Computed values

1. native oxide of tungsten, modeled as amorphous WO$_3$ with 4.1 OH per nm², full inhibitor layer of pyridine (bound by pyridine + H* → C5H6N*), in-plane cell area 1.46 nm², areal density of 1.4 molecules/nm²: r2SCAN+rVV10 (remark: one more molecule would fit; one patch of a glass that a learned potential made; this layer may not form) widest pinhole diameter upon removal of the most weakly adsorbed molecule 8.2 angstrom, van der Waals footprint of the molecules as a fraction of the surface area 0.38, maximum opening diameter 6.6 angstrom, mean height of the topmost atoms of the molecules above the surface 3.0 angstrom
2. Pd(110) slab, initially bare, with Cl surface coverage of 18.7 atoms per square nanometre, reaction Cl(g) → Cl(surface), periodic surface cell, 0.86 nm² in area: RPBE//r2SCAN+rVV10 (remark: r2SCAN+rVV10 missed its lab check; a rebuilt layer, which a real surface needn't reach; its electronic state is in doubt; r2SCAN+rVV10's magnetism here may be an artefact) coverage-averaged reaction energy, 0 → this coverage -2.06 eV